With TASK, we obtain for a two-dimensional crystal of orange HgI2 in I41/amd, No. 141 (2L) a computed direct gap Eg,dir of 2.435 eV. Measurements on bulk HgI2 (red tetragonal, P42/nmc) find a band gap of 2.1 eV (300 K).

With rMGGAC, we obtain for a Ge dopant on an As site (Ge_{As}) in AsCa2K2P in P4mm, No. 99 (1 out of 4) a net spin magnetization integrated over the cell of 1 μB and a largest on-site spin moment of 0.271 μB.

With PBEsol, we obtain for a (010)-oriented surface of ordered Zr0.4Ti0.6N in Immm, No. 71 (film 6.6 angstroms in thickness) (remark: doubtful) a DOS within ~0.2 eV of EF of 0.460 states/eV per atom.

With HISS, we obtain for a (10-10)-oriented slab of Al3PdSi2Y3 (film thickness ~12 Å, plane indexed on the ordered lattice, Gd replacing the outermost Y atoms) a DOS within ~0.2 eV of EF of 0.195 states/eV per atom, a spin polarisation near the Fermi level of -8.24 % and a largest on-site spin moment of 7.130 μB.